DFT results

alpha-quartz SiO2 (P3221), Mg on Si's site next to interstitial Cu, charge +2, spin 3/2, about C1 symmetry, nucleus: Cu with 3 O at 1.85 to 1.94 Å, part of the defect, 3.95 Å from the atom with the most spin
functional: PBEsol on HSE06 geometries
N↑ − N↓ in the atom's Voronoi cell: 0.637 electrons

amorphous In-Ga-Zn oxide (In:Ga:Zn = 1:1:2), Ga atom (bonded to 4 O; 3.99 Å from the defect) at an O vacancy holding one H (charge +1; as H on metal; the missing O was bonded to 2 Ga and 1 Zn; nearest metals Ga at 1.7 Å, Zn at 2.1 Å, Ga at 2.4 Å, Zn at 3.5 Å and Zn at 3.6 Å)
functional: LAK on r²SCAN geometries
remark: such values missed their lab check; a learned potential made the glass; the sign means little, as η is near 1
NQCC C_Q for Ga-71: 8.1 MHz

gaseous Co(CO)(NO)(PMe3), name: carbonyl(nitrosyl)(trimethylphosphine)cobalt
functional: ωB97X-D3(BJ)
zero-point energy EZP: 3.547 eV

decomposition of surface-bound CH3CH(CH3)OH to surface-bound CH3CH(CH2)OH and H on Mo(110) with 5.3 coadsorbed Br atoms per nm², lateral cell area: 1.12 nm²
functional: harmonic transition-state theory on optB88-vdW//rev-vdW-DF2
remark: the same calculation in rev-vdW-DF2 missed its lab check on clean surfaces' barriers; the layer rearranges into a higher form than its reference, and a lower one may exist; may be too fast, as any rise to the separated fragments isn't counted
log10 of the rate constant of the forward reaction in s⁻¹ at 200 °C: 3.4
log10 of the rate constant of the forward reaction in s⁻¹ at 300 °C: 5.0
log10 of the rate constant of the forward reaction in s⁻¹ at 400 °C: 6.2

gas-phase dissociative electron attachment e⁻ + B(iPr)3 → B(iPr)2 + iPr⁻
functional: ωB97M-V//ωB97X-D3(BJ)
remark: not checked against measurements
thermochemical threshold at 0 K: 4.45 eV

reaction SiHI3* → SiHI2* + I* on Ni-terminated δ-Ni2Si(100) (axes b < a < c) precovered with 2.9 PF3 per nm², lateral cell area: 1.05 nm²
functional: optB88-vdW//rev-vdW-DF2
remark: the same calculation in rev-vdW-DF2 missed its lab check on clean surfaces' barriers; the layer rearranges into a higher form than its reference, and a lower one may exist
reverse reaction barrier with respect to separately adsorbed products: 1.20 eV
ETS relative to the gas-phase reactant: -2.12 eV

GaN (gallium nitride), (H(i)–Sn(Ga)) defect complex, μ_tot(q = +2) = 0 μB, μ_tot(q = +1) = 1 μB, q = +2 in a metastable atomic configuration
functional: HSE06 + one-dimensional multiphonon theory
remark: one charge is never the lowest (negative U); the pair isn't bound at some charges; one vibration describes it poorly; such values missed their lab check badly, and real capture can be far faster
hole-capture cross section of the +1 charge state at 300 K, direct multiphonon process: 1.4e-22 cm²
hole-capture cross section of the +1 charge state at 150 K, direct multiphonon process: 1.5e-23 cm²
hole-capture cross section of the +1 charge state at 450 K, direct multiphonon process: 7.4e-22 cm²
direct multiphonon rate coefficient for hole capture at T = 300 K into the defect with initial charge q = +1: 1.4e-15 cm³/s
apparent activation energy Eσ for hole capture at charge +1, from the cross-section near 300 K: 0.10 eV

Hf0.5Zr0.5O2 (polar orthorhombic, No. 29) doped with Ga on 3.12% of cation sites and F on 1.56% of anion sites, mechanically free, single Zr16Hf15GaO63F SQS, monodomain, long axis as 1, polarization as 3, sign of P taken from the fluorite reference
functional: DFT (LDA)
remark: not checked against measurements
C44: 84 GPa
C55: 90 GPa
C66: 130 GPa

diffusion of the interstitial H along the coincidence interface of NiAl(110) with O-terminated α-quartz SiO2(0001), lattices matched 15:8 by surface cells, in-plane rotation 30°, SiO2 lattice strained to fit by 2.9% and 0.8%
functional: DFT (PBEsol)
remark: the same calculation in r2SCAN missed its lab check; an idealized interface; some host atoms leave their sites in the lowest form
migration barrier Em, [1-10] direction: 1.18 eV

Fe_Hf in free-standing monolayer 1T-HfSe2
functional: r²SCAN+rVV10
remark: such values missed their lab check
(-/2-) charge transition level above the VBM: 1.12 eV
(-/2-) charge transition level below the CBM: -0.17 eV
CTL (-1/-2) w.r.t. vacuum: -4.78 eV

Ge dangling bond back-bonded to three Ge atoms near the SiO2/Ge(001) interface, 0.7 Å into the Ge from interface 1, total charge 0, reaction: Ge• + HCl → Ge-Cl + H
functional: HISS
remark: one path at one site in one model; an end point may not be fully relaxed; not checked against measurements
ΔE(∞), reactants and products each at infinite separation: 1.46 eV

amorphous phase of In-Ga-Zn-O with 10:1:1 cation stoichiometry, O atom (bonded to 3 In; 1.74 Å from the defect) at interstitial H (charge -1; as a hydroxyl; nearest metals In at 2.3 Å, Zn at 2.4 Å, In at 2.5 Å, In at 2.7 Å and In at 2.9 Å)
functional: LAK on r²SCAN geometries
remark: such values missed their lab check; a learned potential made the glass; it may ionize in a larger cell; metals trap two of the electrons, and in HSE06 such forms are almost never as stable as charge +1; includes a lasting rearrangement of the glass
oxygen-17 quadrupolar coupling C_Q: 4.28 MHz

a-InGaZnO4 at a surface coverage of 6.9 OH/nm², reaction O-H* + SiH2Cl2 → O-SiH2Cl* + HCl (first ligand exchange), lateral cell size 1.16 nm²
functional: r²SCAN+rVV10
remark: this method missed its lab check on barriers; a higher saddle may lie on the way; one patch of a glass that a learned potential made
barrier height ΔE‡ referenced to the adsorbed reactant state: 0.73 eV
transition state energy ETS referenced to the non-interacting reactants: -0.38 eV
ΔE‡_rev (adsorbed products → TS): 0.59 eV
largest energy rise from any state to any later state along the reaction coordinate, including product desorption: 0.73 eV

As2Se3 (arsenic triselenide) (C2/m), Bi(Se) center, at the 4i position with 3 As nearest neighbours at 2.58 Å on average
functional: DD-RSH-CAM
dNN(Bi–Se) at q = +3: 2.74 Å
off-center displacement of Bi (charge state +3): 1.23 Å
dNN(Bi–Se) at q = +1: 2.70 Å
off-center displacement of Bi (charge state +1): 0.82 Å
dNN(Bi–As) at q = -1: 2.80 Å
off-center displacement of Bi (charge state -1): 0.46 Å

OH-terminated α-Al2O3(1-102) with terminal and bridging OH densities of 4.1 and 4.1 nm⁻², respectively, surface Al atom (bonded to 5 O, and to S of the adsorbate; 1.6 Å below the adsorbate-free surface's top heavy atom) beside intact adsorbed EtSH, adsorbate coverage of 0.82 per nm²
functional: HSE06 ΔSCF on r²SCAN+rVV10 geometries
remark: its lab check passed, but had no case like this; its calibration, in a metal, may not carry over; at best metastable, as a reacted form is lower
Al 2p3/2 binding energy (referenced to the vacuum level of the adsorbate-free surface, calibrated to one measured line): 79.02 eV

amorphous phase of In-Ga-Zn-O with 1:3:6 cation stoichiometry, In atom (bonded to 5 O; 2.75 Å from the defect) at an O vacancy with one H 2.4 Å away (charge -1; as H on metal; the missing O was bonded to 2 In, 1 Ga and 1 Zn; the metals nearest to the vacant site are In at 1.7 Å, Ga at 1.9 Å, Zn at 2.3 Å, In at 2.6 Å and Zn at 3.4 Å)
functional: DFT (r2SCAN)
remark: not checked against measurements; a learned potential made the glass; it may ionize in a larger cell; metals trap two of the electrons, and in HSE06 such forms are almost never as stable as charge +1; without the cell's charged background, about 0.2 eV higher per unit of positive charge; with the core hole its sign may differ
initial-state contribution to the In 1s binding energy shift from the average over In atoms in the defect-free film: -0.29 eV
initial-state In 1s core-level shift (CLS) from the same atom's binding energy in the pristine structure: -0.23 eV

NH2 on C-type (bixbyite) Y2O3(111) after fluorination to 9.3 F per square nanometre, 0.52 intact molecules per nm²
functional: ωB97M-V//r²SCAN+rVV10
remark: not checked against measurements; one of several forms of this termination
adsorption energy (negative if bound): -0.80 eV

gas-phase ion-pair formation e⁻ + AsH(NEt2)2 → As(NEt2)2⁺ + H⁻ + e⁻
functional: PBE0-D3(BJ)//ωB97X-D3(BJ)
remark: not checked against measurements
thermochemical threshold at 0 K: 7.77 eV

the gas-phase dissociation Zr(SiMe3)(OMe)3⁺ → Zr(SiMe3)(OMe)2⁺ (rearranged) + OCH3
functional: ωB97M-V//ωB97X-D3(BJ)
remark: not checked against measurements
0 K dissociation energy: 3.59 eV

a (100) superlattice of rutile TiO2 and ZrO2, 7 and 1 cation planes in turn, stress-free, space group P2
functional: DD-PBE0 on r²SCAN+rVV10 geometries
remark: not checked against measurements; the rutile cell can't hold a distortion that may lower it
computed energy gap: 3.11 eV

a single Ir adatom on Au(111)
functional: transition-state theory on RPBE with r²SCAN+rVV10's prefactor
remark: the same calculation in r2SCAN+rVV10 missed its lab check on barriers; functionals disagree on its spin; only a scale, as the barrier is under 3 kT
single-path hopping rate in the most favourable direction at 250 °C: 1.6e+11 s⁻¹
single-path hopping rate in the most favourable direction at 400 °C: 2.9e+11 s⁻¹

fully OH- and H-capped GaAs(110), with one OH atop each uppermost Ga and one H atop each uppermost As, etch step *Ga + *OH + HCl(g) → *Ga-Cl + H2O(g) (HCl turning OH into H2O), A = 1.35 nm² per surface cell
functional: r²SCAN+rVV10
remark: not checked against measurements; a higher saddle may lie on the way; the saddle covers only a later part of the step; the surface is metastable, as it has a lower form
activation energy from the initial state: 0.09 eV
apparent activation barrier relative to the separated reactants: -0.81 eV
maximum energy climb along the path through desorption, from any state to a later one: 0.54 eV

the reaction (CH3)2NNH2* → N(CH3)2* + NH2* on Ir(111) precovered with 3.1 acac per nm², 1.61 nm² cell, acac: acetylacetonate
functional: optB88-vdW//rev-vdW-DF2
remark: the same calculation in rev-vdW-DF2 missed its lab check on clean surfaces' barriers; the layer has a lower arrangement that the search missed; the layer rearranges into a higher form than its reference, and a lower one may exist; the search may have missed a lower arrangement of the layer; any barrier to entering the layer is left out
ETS relative to the gas-phase reactant: -0.14 eV

amorphous phase of In-Ga-Zn-O with 3:2:1 cation stoichiometry, O atom (bonded to 2 In, 1 Ga and 1 Zn; 3.15 Å from the defect) at interstitial H (charge -1; as H on metal; nearest metals In at 1.8 Å, In at 1.9 Å, Zn at 3.0 Å, In at 3.2 Å and Ga at 3.2 Å)
functional: LAK on r²SCAN geometries
remark: such values missed their lab check; a learned potential made the glass; usually not the lowest form at this charge; includes a lasting rearrangement of the glass
oxygen-17 quadrupolar coupling C_Q: -2.10 MHz